Crystal  Symmetry  Method  Remark  Result
Sc3Pd2Mg  P4/mmm  PET-OMat-S (machine-learned potential)  -  elastic constant C$_{44}$ 42.66 GPa; Poisson's ratio (Voigt–Reuss–Hill average) 0.317; longitudinal sound velocity v$_l$ (polycrystalline) 4.721 km/s; transverse acoustic velocity v$_T$ in polycrystalline form 2.443 km/s; θ$_D$ from the mean sound velocity 301.0 K
SrGa$_2$B$_2$N  I4/mmm  SevenNet-0 (machine-learned potential)  -  elastic constant C$_{44}$ 5.49 GPa; Poisson's ratio (Voigt–Reuss–Hill average) 0.432
Zn$_4$S$_2$SeTe  P-4m2  PET-MAD-S 1.6 (machine-learned potential)  -  elastic constant C$_{44}$ 40.95 GPa; Poisson's ratio (Voigt–Reuss–Hill average) 0.291; longitudinal sound velocity v$_l$ (polycrystalline) 4.600 km/s; transverse acoustic velocity v$_T$ in polycrystalline form 2.496 km/s; θ$_D$ from the mean sound velocity 293.9 K
RbPtO$_6$I  P312  SevenNet-0 (machine-learned potential)  -  elastic constant C$_{44}$ 11.93 GPa; Poisson's ratio (Voigt–Reuss–Hill average) 0.323; longitudinal sound velocity v$_l$ (polycrystalline) 3.611 km/s; transverse acoustic velocity v$_T$ in polycrystalline form 1.847 km/s; θ$_D$ from the mean sound velocity 238.3 K
Y$_3$Pd$_2$Al  P4/mmm  PET-OMat-S (machine-learned potential)  -  elastic constant C$_{44}$ 37.34 GPa; Poisson's ratio (Voigt–Reuss–Hill average) 0.313; longitudinal sound velocity v$_l$ (polycrystalline) 4.389 km/s; transverse acoustic velocity v$_T$ in polycrystalline form 2.289 km/s; θ$_D$ from the mean sound velocity 270.4 K
KPbTlBr6  P312  SevenNet-l3i5+D3(BJ) (machine-learned potential)  -  elastic constant C$_{44}$ 5.21 GPa; Poisson's ratio (Voigt–Reuss–Hill average) 0.375; longitudinal sound velocity v$_l$ (polycrystalline) 2.202 km/s; transverse acoustic velocity v$_T$ in polycrystalline form 0.986 km/s; θ$_D$ from the mean sound velocity 99.77 K
CSi$_5$  P3m1  PET-OMAD-S (machine-learned potential)  -  elastic constant C$_{44}$ 52.36 GPa; Poisson's ratio (Voigt–Reuss–Hill average) 0.264; estimated Vickers hardness (empirical correlation) 8.775 GPa; longitudinal sound velocity v$_l$ (polycrystalline) 8.424 km/s; transverse acoustic velocity v$_T$ in polycrystalline form 4.769 km/s; θ$_D$ from the mean sound velocity 620.0 K
ZrIrCuIn  F-43m  HSE06  -  elastic constant C$_{44}$ 73.77 GPa; Poisson's ratio (Voigt–Reuss–Hill average) 0.368; longitudinal sound velocity v$_l$ (polycrystalline) 4.480 km/s; transverse acoustic velocity v$_T$ in polycrystalline form 2.045 km/s; θ$_D$ from the mean sound velocity 267.2 K
CrNi5  P-62m  MACE-MPA-0 (machine-learned potential)  -  elastic constant C$_{44}$ 72.68 GPa; Poisson's ratio (Voigt–Reuss–Hill average) 0.301; longitudinal sound velocity v$_l$ (polycrystalline) 6.124 km/s; transverse acoustic velocity v$_T$ in polycrystalline form 3.266 km/s; θ$_D$ from the mean sound velocity 488.6 K
TiTaW2Mo4  P4/mmm  EAM (force field)  -  elastic constant C$_{44}$ 113.7 GPa; Poisson's ratio (Voigt–Reuss–Hill average) 0.312; longitudinal sound velocity v$_l$ (polycrystalline) 5.631 km/s; transverse acoustic velocity v$_T$ in polycrystalline form 2.945 km/s; θ$_D$ from the mean sound velocity 387.3 K
PdIn$_2$  Fm-3m  HISS  -  elastic constant C$_{44}$ 28.66 GPa; Poisson's ratio (Voigt–Reuss–Hill average) 0.362; longitudinal sound velocity v$_l$ (polycrystalline) 3.847 km/s; transverse acoustic velocity v$_T$ in polycrystalline form 1.789 km/s; θ$_D$ from the mean sound velocity 215.3 K
SnGe$_7$Si$_4$  P3m1  GFN1-xTB (tight binding)  -  elastic constant C$_{44}$ 23.45 GPa; Poisson's ratio (Voigt–Reuss–Hill average) 0.326; estimated Vickers hardness (empirical correlation) 4.178 GPa; longitudinal sound velocity v$_l$ (polycrystalline) 5.030 km/s; transverse acoustic velocity v$_T$ in polycrystalline form 2.554 km/s; θ$_D$ from the mean sound velocity 294.9 K
TaRhFe  P6$_3$/mmc  PET-OMat-S (machine-learned potential)  -  elastic constant C$_{44}$ 70.19 GPa; Poisson's ratio (Voigt–Reuss–Hill average) 0.311; longitudinal sound velocity v$_l$ (polycrystalline) 5.179 km/s; transverse acoustic velocity v$_T$ in polycrystalline form 2.712 km/s; θ$_D$ from the mean sound velocity 374.5 K
Fe$_2$Co$_3$Pd  P4mm  SevenNet-0 (machine-learned potential)  doubtful: it relaxed to a cell whose proportions differ from the given one's by over 8%  elastic constant C$_{44}$ 88.01 GPa; Poisson's ratio (Voigt–Reuss–Hill average) 0.340; longitudinal sound velocity v$_l$ (polycrystalline) 4.178 km/s; transverse acoustic velocity v$_T$ in polycrystalline form 2.059 km/s; θ$_D$ from the mean sound velocity 298.7 K
Na2SnGeCl6  R3  PET-MAD-S 1.6 (machine-learned potential)  -  elastic constant C$_{44}$ 4.63 GPa; Poisson's ratio (Voigt–Reuss–Hill average) 0.269; longitudinal sound velocity v$_l$ (polycrystalline) 2.240 km/s; transverse acoustic velocity v$_T$ in polycrystalline form 1.258 km/s; θ$_D$ from the mean sound velocity 133.5 K
HgGa4As4S  R3m  MACE-MPA-0 (machine-learned potential)  -  elastic constant C$_{44}$ 23.89 GPa; Poisson's ratio (Voigt–Reuss–Hill average) 0.303; longitudinal sound velocity v$_l$ (polycrystalline) 4.149 km/s; transverse acoustic velocity v$_T$ in polycrystalline form 2.206 km/s; θ$_D$ from the mean sound velocity 253.1 K